Calculated properties

gas-phase dissociative electron attachment e⁻ + SnCl(OEt) → SnCl + OEt⁻ / r²SCAN-D4//ωB97X-D3(BJ) (remark: not checked against measurements) / thermochemical threshold energy at 0 K 1.80 eV
gas-phase dissociative ionization e⁻ + LaCl3(NCMe) → LaCl3⁺ + MeCN + 2 e⁻, NCMe: acetonitrile / r²SCAN-D4//ωB97X-D3(BJ) (remark: not checked against measurements) / thermochemical threshold energy at 0 K 10.99 eV
gas-phase dissociative electron attachment e⁻ + nPr → C3H6 + H⁻, parent molecule: propyl radical / r²SCAN-D4//ωB97X-D3(BJ) (remark: not checked against measurements) / thermochemical threshold energy at 0 K 0.91 eV
the gas-phase dissociative electron attachment e⁻ + GeMe(OMe)2 → Ge(OMe)2 + CH3⁻ / PBE0-D3(BJ)//ωB97X-D3(BJ) (remark: not checked against measurements) / thermochemical threshold energy at 0 K 1.12 eV